Computed values

## vacancy on an O site in a stack of m-HfO$_{2}$(010) with Mo(110) electrodes on both sides, in monoclinic HfO$_{2}$, 9.2 Å from the outermost electrode layer at interface 1, site with 4 Hf nearest neighbours, areal density 9.4×10¹³ cm⁻²
hybrid DFT (HSE06) results
remark: one site in one model
charge state adopted at the electrode's Fermi energy: 0.00 e
electrons donated by the defect to the electrode (Bader): 0.00
shortest distance across the vacancy, Hf-Hf: 3.40 Å

## single iridium atom on the (111) face of gold
transition-state theory on PBEsol with r²SCAN+rVV10's prefactor results
remark: the same calculation in r2SCAN+rVV10 missed its lab check on barriers; functionals disagree on its spin
surface-diffusion hop rate per path, lowest-barrier direction, 25 °C: 4.6e+09 s⁻¹
surface-diffusion hop rate per path, lowest-barrier direction, 100 °C: 1.6e+10 s⁻¹
surface-diffusion hop rate per path, lowest-barrier direction, 250 °C: 6.6e+10 s⁻¹

## Zr in place of one Mo atom 4.6 Å below the Si-terminated hexagonal MoSi2(10-11) surface
r²SCAN+rVV10 on rescaled rev-vdW-DF2 geometries results
remark: the same calculation in rev-vdW-DF2 missed its lab check on pure metals
substitutional formation energy E$_{form}$ (Zr supplied by solid zirconium, Mo removed to solid molybdenum): 0.30 eV

## reaction Ni(CO)4(g) + Al(CH3)3(g) → NiAl(s) + 3/2 C2H6(g) + 4 CO(g)
RPBE//rev-vdW-DF2 results
remark: this method missed its lab check, putting depositions too far uphill
electronic energy change of the reaction, ΔE: 0.51 eV
reaction free energy ΔG(T = 200 °C, p$_{i}$ = 1 bar for each gas): -1.47 eV
reaction free energy ΔG(T = 300 °C, p$_{i}$ = 1 bar for each gas): -1.87 eV
reaction free energy ΔG(T = 400 °C, p$_{i}$ = 1 bar for each gas): -2.26 eV

## perovskite BaTiO3 with 4 Sr for Ba and 4 Zr for Ti in 8 formula units, one quasi-random cell, stress-free, space group P1, pseudocubic axes a ≤ b ≤ c, single domain at 0 K and fixed strain
DFT (PBEsol) results
remark: the same calculation in r2SCAN+rVV10 missed its lab check; the cell is polar, so this may be a frozen ferroelectric's response
minimum principal static relative permittivity: 58.8
intermediate principal component of the diagonalized static dielectric tensor: 67.6
largest eigenvalue of the static dielectric tensor: 81.3

## non-crystalline In–Ga–Zn oxide with [In]:[Ga]:[Zn] = 4:1:1, metal atom (of those within 4 Å) whose 1s level changes most at an O vacancy (charge +2)
HSE06 ΔSCF on r²SCAN geometries results
remark: not checked against measurements; a learned potential made the glass; some sites include a lasting rearrangement of the glass
1-sigma scatter of the Zn 2p core-electron binding energy shift (ΔCEBE) across 7 sites where the atom concerned is zinc: 0.23 eV

## F-Si(100) surface (2×1, 1 F on each dimer atom), etch step (*Si)2(*SiF)SnF + HF(g) → (*Si)2SnF2 + *SiHF (HF breaking the Sn-Si dimer bond; Sn in place of the reacting Si atom), cell area 1.18 nm²
HSE06-D3(BJ)//r²SCAN+rVV10 with a ωB97M-V cluster correction results
remark: not checked against measurements
binding energy of the reactant to the surface (negative if bound): -0.57 eV

## AlSb (F$\bar{4}$3m), under [110] uniaxial tensile stress
DFT (PBEsol) results
true stress σ at a tensile strain of 1%: 0.75 GPa
true stress σ at a tensile strain of 2.5%: 1.83 GPa
true stress σ at a tensile strain of 5%: 3.46 GPa
true stress σ at a tensile strain of 7.5%: 4.91 GPa
true stress σ at a tensile strain of 10%: 6.16 GPa
true stress σ at a tensile strain of 12.5%: 7.23 GPa